{"compound": "InGaZnO4 in the amorphous phase", "system": "O atom (bonded to 3 In and 1 Zn; 3.54 Å from the defect) at an O vacancy holding one H (charge +1; as H on metal; the missing O was bonded to 1 In, 1 Ga and 1 Zn; nearest metals Zn at 1.9 Å, Ga at 2.0 Å, In at 2.2 Å, Ga at 2.6 Å and Ga at 2.9 Å)", "method": "DFT-r2SCAN", "remark": "not checked against measurements; a learned potential made the glass; without the cell's charged background, about 0.2 eV higher per unit of positive charge; with the core hole its sign may differ", "O 1s binding energy shift in the initial-state approximation, relative to the O mean in the pristine film [eV]": -0.39, "initial-state ΔBE(O 1s) vs. the same atom without the defect [eV]": 0.09}
{"compound": "In-Ga-O in the amorphous phase (In:Ga at. ratio 1:5)", "system": "Ga atom (neighbours O at 1.81, 1.82, 1.85 and 1.91 Å; nearest metal Ga at 3.17 Å; 2.41 Å from the defect) at interstitial H (charge +1; as a hydroxyl; nearest metals Ga at 2.3 Å, Ga at 2.4 Å, Ga at 2.5 Å, In at 3.1 Å and In at 3.2 Å)", "method": "DFT-r2SCAN", "remark": "such values missed their lab check; a learned potential made the glass", "C_Q(⁷¹Ga) [MHz]": 14.8, "electric-field-gradient (EFG) asymmetry η": 0.24}
{"compound": "Rh(CH2CHCH2)(CO)2 adsorbed on the Rh(111) surface", "method": "optB88-vdW//rev-vdW-DF2", "remark": "the same calculation in rev-vdW-DF2 missed its lab check", "chemisorption or physisorption energy (negative if bound) [eV]": -3.25, "E_f (vs. Rh(s), CH4(g), H2O(g), H2(g)) [eV]": 4.19}
{"compound": "displacement of H2O from [Au(H2O)4]³⁺ by C2H7NO to form [Au(C2H8NO)(OH)(H2O)2]³⁺ in aqueous solution", "system": "ligand, in any protonation state: ethanolamine", "method": "r²SCAN-D4/SMD//B3LYP-D4 with no outer waters", "remark": "the same calculation in ωB97M-V/SMD missed its lab check; the method's mean absolute error on like measurements is 8.8 log units; a structure keeps a stray imaginary mode", "log K for binding at 25 °C": 30.5}
{"compound": "pristine rutile SnO2(110) after substitution of 2 Cl for each of 2.3 O/nm²", "system": "A = 1.29 nm² per surface cell", "method": "RPBE//r²SCAN+rVV10", "remark": "sensitive to the slab's thickness", "ΔE_vac vs. the unmodified surface (referenced to the potential deep in the slab) [eV]": 0.44}
{"compound": "adsorbed Rh atom on Rh/Si-terminated RhSi(101) (MnP structure)", "system": "as-cleaved surface cell kept, top atoms shifted to the lowest minimum found", "method": "DFT-r2SCAN", "remark": "not checked against measurements; uses lower magnetic states in which it wasn't relaxed", "effective formation energy with chemical potentials set by the stoichiometric bulk crystal at 300 °C [eV]": 1.19}
{"compound": "methylated silica glass (SiCOH) with three Si atoms per methyl group (simulation cell Si30C10O55H30)", "system": "reaction Si-CH3 + HCl → Si-Cl + CH4 of one molecule with one Si-CH3 bond, representative scissile bond of 1.83 Å, attacked Si center bearing 3 O and 1 C, departing C bearing 3 H and 1 Si, angled 109°, 111° and 112° from that bond", "method": "PBE0-D3(BJ) on r²SCAN+rVV10 geometries", "remark": "barely checked against measurements; the glass is a bond-switching model; probably about 0.2 eV too low, to judge by coupled cluster on molecules", "saddle-point energy (isolated molecule + pristine glass taken as zero) [eV]": 1.85, "reaction barrier measured from the molecule's most stable state beside the bond [eV]": 2.08}
{"compound": "SrTiO3 glass", "system": "reaction Sr-O + H2O → Sr-OH + H-O of one molecule with one Sr-O bond, at one 2.76 Å bond picked for a low transition state, with the attacked Sr bonded to 7 O, and the leaving O to 2 Ti and 2 Sr at angles of 93°, 95° and 135° to the bond, in the product", "method": "r²SCAN+rVV10", "remark": "a learned potential made the glass; other bonds change too; the attacked bond doesn't fully break", "leaving-group distance d(Sr–O_lg) at the attacked Sr [Å]": 2.76, "Sr···O separation of the attacked centre and the guest molecule's O [Å]": 2.81, "O–H distance (O from the molecule, H the transferred atom) [Å]": 1.64, "distance between the leaving O and the transferred H [Å]": 1.02}
{"compound": "amorphous Si2N2O with 1.7 NH2, 3.4 OH and 3.4 NH per nm²", "system": "band of the N-H stretch of hydrogen-bonded NH bonded to two Si (the lower in wavenumber of 2 such; one mode per cell), 1.2 nm² cell", "method": "rev-vdW-DF2", "remark": "such values missed their lab check in r2SCAN+rVV10; one small patch, and a learned potential made the glass", "harmonic frequency [cm^-1]": 3287}
{"compound": "reaction Me-amd* + O* → CH3NC(CH2)NCH3* + OH* on Ru(10-11)", "system": "Me-amd: N,N'-dimethylacetamidinate", "method": "optB88-vdW//rev-vdW-DF2", "remark": "the same calculation in rev-vdW-DF2 missed its lab check; the barrier may be too low, as DFT didn't follow the whole path", "reaction barrier referenced to the separately adsorbed reactants [eV]": 1.28}
{"compound": "3C-SiC", "space_group": "F-43m", "system": "vacancy of C next to interstitial H, 3C polytype, charge 0, spin 1/2, about C2v symmetry, nucleus: Si with 1 H at 1.63 Å and 3 C at 1.87 to 1.89 Å, with the most spin, mean of 2 alike", "method": "DFT-HSE06", "remark": "the isotropic part lacks core polarization", "²⁹Si a_iso [MHz]": -277, "axial spin-dipolar term b of the ²⁹Si A-tensor (A∥ = a_iso + 2b) [MHz]": -35.9}
{"compound": "bcc W(110)/H (7 atoms/nm²)/bcc W(110) interface", "system": "bottom-to-top order, close-packed directions parallel", "method": "LAK + Landauer transport", "remark": "the same calculation in r2SCAN missed its lab check on sharp joins of pure metals; an idealized interface", "area-normalized resistance [fΩ m²]": 0.587, "⟨R⟩, average electron reflection probability [%]": 29.1, "Landauer G/A [×10¹⁵ S/m²]": 0.4955}
{"compound": "pristine α-quartz SiO2(0001) reconstructed to close the surface with siloxane bridges", "system": "reaction H2O → OH* + H* (dissociative adsorption), lateral cell size 1.44 nm²", "method": "r²SCAN+rVV10", "remark": "the saddle covers only part of the step; charges from the smooth valence density", "effective Bader charge at the TS geometry of the Si atom taking part in the reaction [e]": 3.26, "effective Bader charge at the TS geometry of the H atom taking part in the reaction [e]": 0.70}
{"compound": "polar orthorhombic (Pca21) HfO2", "system": "(001) film at 0% biaxial strain, uniform polarization reversal with the polar and spacer layers swapping roles", "method": "r²SCAN+rVV10", "mean anion displacement relative to the cations [Å]": 0.573, "effective anion charge averaged over the switching path [e]": -1.95}
{"compound": "the reaction cyclo[C(CH2CH3)(SiH)CHCHCHCH]* → (EtCp)* + SiH* on Si-terminated NiSi2(111)", "method": "optB88-vdW//rev-vdW-DF2", "remark": "the same calculation in rev-vdW-DF2 missed its lab check; no saddle, as the path falls straight to the products", "peak energy of the proposed reaction pathway with respect to the adsorbed reactant [eV]": 0.44}
{"compound": "the aqueous equilibrium [ZrF2(H2O)6]²⁺ + F⁻ ⇌ [ZrF3(H2O)5]⁺ + H2O", "method": "PBE0-D3(BJ)/SMD//B3LYP-D4 with no outer waters", "remark": "the same calculation in ωB97M-V/SMD missed its lab check; the method's mean absolute error on like measurements is 8.8 log units", "log K for binding at 25 °C": 21.7}
{"compound": "MoH(CO)5(g) dissociating to MoH(CO)4(g) and CO(g)", "method": "r²SCAN-D4//ωB97X-D3(BJ)", "remark": "not checked against measurements", "bond strength (BDE, 0 K) [eV]": 1.55}
{"compound": "chd adsorbed on Si-terminated Mo3Si(110)", "system": "chd: 1,3-cyclohexadiene", "method": "optB88-vdW//rev-vdW-DF2", "remark": "the same calculation in rev-vdW-DF2 missed its lab check", "chemisorption or physisorption energy (negative if bound) [eV]": -1.40, "formation energy w.r.t. CH4(g) + H2(g) [eV]": 5.10}
{"compound": "SiF2_ads → SiF_ads + F_ads on silicon-terminated tetragonal MoSi2(112)", "method": "optB88-vdW//rev-vdW-DF2", "remark": "the same calculation in rev-vdW-DF2 missed its lab check; the surface itself rearranges", "activation energy (Ea) relative to the adsorbed reactant state [eV]": 0.72, "transition-state energy referenced to the vapour-phase reactant [eV]": -1.05}
{"compound": "monoclinic (P21/c) ZrO2 with Sb on 18.8% of the cation sites and compensating vacancies on 4.69% of the O sites", "system": "stress-free, one quasi-random Zr26Sb6O61 cell", "method": "HSE06 on r²SCAN+rVV10 geometries", "remark": "not checked against measurements", "energy relative to the polar orthorhombic Pca2_1 phase [meV per formula unit]": -21.5}
{"compound": "vacancy-compensated La-doped Pca2₁ HfO2, La on 6.25% of cation sites and vacancies on 1.56% of O sites", "system": "σ = 0, one Hf30La2O63 SQS supercell, coherent polarization reversal with polar/spacer layer exchange", "method": "DFT-r2SCAN", "remark": "the same calculation in r2SCAN+rVV10 missed its lab check; another path to the same state is lower; real films switch at far lower fields", "intrinsic switching field from the maximum slope of the energy path, forward [MV/cm]": 11.5, "intrinsic coercive field from the maximum slope of the switching path, backward [MV/cm]": 8.4}
{"compound": "gas-phase dissociative ionization e⁻ + Si(NMe2)3(OH) → Si(NMe2)3⁺ + OH + 2 e⁻", "method": "ωB97M-V//ωB97X-D3(BJ)", "remark": "not checked against measurements", "thermochemical threshold at 0 K [eV]": 10.57}
{"compound": "gas-phase dissociative ionization e⁻ + AlMe2(NSi2H6) → AlMe2 + NSi2H6⁺ (rearranged) + 2 e⁻", "method": "B2GP-PLYP-D3(BJ)//ωB97X-D3(BJ)", "remark": "not checked against measurements", "thermochemical threshold at 0 K [eV]": 10.72}
{"compound": "bare (111)-oriented iridium surface", "system": "surface Ir atom (bonded to 9 Ir, and to N of the adsorbate; 0.1 Å above the adsorbate-free surface's top heavy atom; one of 2 alike) beside the adsorbed product of the step NH3 → NH2* + H* (NH3 dissociates at a bond to H), areal coverage of 0.98 per square nanometer", "method": "RPBE ΔSCF on r²SCAN+rVV10 geometries", "remark": "the product may have lower forms", "Ir 4f7/2 binding energy (referenced to the Fermi level, calibrated to one measured line) [eV]": 60.63, "XPS chemical shift of Ir 4f7/2 from the substrate component [eV]": -0.18}